Computed values

KTaO3/AgTaO3 heterojunction grown on SrTi0.75Ge0.25O3(001)
functional: a dielectric-dependent hybrid + SOC
valence band offset ΔE_v (positive if lower in AgTaO3): -0.845 eV
calculated bandgap of KTaO3: 3.87 eV
calculated bandgap of AgTaO3: 3.24 eV

monolayer PdS2 on Ir(111)
functional: r²SCAN+rVV10 with HSE06 band edges
remark: the sheet didn't stay whole; this method failed a lab check: a barrier's change between two contacts, against spectra
φ_Bn: 0.642 eV
φ_Bp: 1.60 eV

Fm-3m CaF2(110) on P42/mnm Bi2MgO6(110)
functional: r²SCAN+rVV10 with HSE06 band edges
valence band offset ΔE_v (positive if lower in Bi2MgO6): -1.96 eV
conduction band offset ΔE_c (positive if lower in Bi2MgO6): 6.46 eV

hexagonal SrPd5(10-10)/fcc Cu(100), lattice match 2
functional: r²SCAN+rVV10
W_sep: 3.34 J m⁻²
minimum atom–atom distance between film and substrate: 2.38 Å
work function of SrPd5 minus that of Cu: 0.741 eV